Simulation summary

When triclinic C₇H₇N₃OS (P1̄) is calculated with r2SCAN+rVV10, the electron effective mass m_n* (density of states) is 8.9 m0, the CB effective density of states at room temperature is 6.6e+20 cm⁻³, the energy of the next conduction band above the lowest one is 0.17 eV, the m_h is 4.9 m0, the hole DOS mass m_dh is 6.4 m0 and the effective valence band density of states (300 K) is 4.1e+20 cm⁻³.
When orthorhombic KGaSb₄ (Pnma) is calculated with r2SCAN+rVV10, the absolute value of the nuclear quadrupole coupling constant of gallium is 3.03 MHz and the highest nuclear quadrupole resonance frequency of gallium is 1.52 MHz.
We ran r²SCAN on Li3Sc2(PO4)3 (P21/c) and found that its minimum phosphorus–oxygen bond distance d_min is 1.51 Å, its minimum lithium–oxygen bond distance d_min is 1.91 Å and its minimum scandium–oxygen bond distance d_min is 1.98 Å.
We ran r²SCAN on monoclinic AgZnGa₂ (C2/c) and found that its interband contribution to ε_2 at 3 eV is 13 and its interband contribution to ε_2 at 5 eV is 2.9.